First-principles data

PBEsol predicts that V_Fe^× in FeIr6Pt [#123] (32-atom cell) (remark: doubtful) has a total magnetization of the cell of 4.315 Bohr magnetons.